formula & space group & system & method & result \\
\hline
RuIr & P-3m1 & - & r2SCAN & electronic density of states near the Fermi level (within about 0.2 eV) 0.823 states/eV per atom \\
AuCd-type MoPt & - & - & LDA & electronic density of states near the Fermi level (within about 0.2 eV) 0.727 states/eV per atom \\
CrO4Ti & Cmmm, #65 & (0 1 0) surface, film thickness 13.0 Å & PBE & electronic density of states near the Fermi level (within about 0.2 eV) 0.317 states/eV per atom; spin polarisation in the vicinity of the Fermi level 100 %; largest on-site spin moment 2.142 μ_B \\
B4Co2Mo & - & thin film exposing the (001) face, ca. 12 Å thick, outermost cobalt exchanged for nickel & PBEsol & electronic density of states near the Fermi level (within about 0.2 eV) 0.267 states/eV per atom \\
divanadium nitride (V2N) & I41/amd, #141 & (1 1 0) surface, film thickness 7.0 Å & WC & electronic density of states near the Fermi level (within about 0.2 eV) 0.936 states/eV per atom \\
PtSi2Ti & Pmc21, #26 & (0 1 0) surface, film thickness 4.7 Å & r2SCAN & electronic density of states near the Fermi level (within about 0.2 eV) 0.630 states/eV per atom \\
Ge2HSn2 & - & two-dimensional structure & PBE+D3(BJ) & electronic density of states near the Fermi level (within about 0.2 eV) 0.021 states/eV per atom \\
CN2Ti3 & Immm, #71 & (0 1 0) surface, film thickness 8.5 Å & optB88-vdW & electronic density of states near the Fermi level (within about 0.2 eV) 0.316 states/eV per atom \\
Pt2Mo-type Ni2V & Immm, #71 & (1 1 0) surface, film thickness 10.2 Å & PBEsol & electronic density of states near the Fermi level (within about 0.2 eV) 0.917 states/eV per atom \\
CHf2O & R-3m, #166 & - & PBEsol & electronic density of states near the Fermi level (within about 0.2 eV) 0.263 states/eV per atom \\
S2Se2VZr & Pm, #6 & - & vdW-DF-C09 & electronic density of states near the Fermi level (within about 0.2 eV) 0.513 states/eV per atom; spin polarisation in the vicinity of the Fermi level 72.54 %; largest on-site spin moment 1.145 μ_B \\
TaB & Fm-3m & - & PBEsol & electronic density of states near the Fermi level (within about 0.2 eV) 0.188 states/eV per atom; mean carrier speed at the Fermi energy 6.185 10⁵ m/s \\